compound  symmetry  system  theory  W$_{ad}$ on Zn(0001) (PBEsol) [J m-2]  PBEsol-calculated adhesion-to-cohesion ratio for contact with zinc (0001)
ZnTi4N3  P63/mmc  partner: Zn(0001)  GGA-PBEsol  3.06  3.17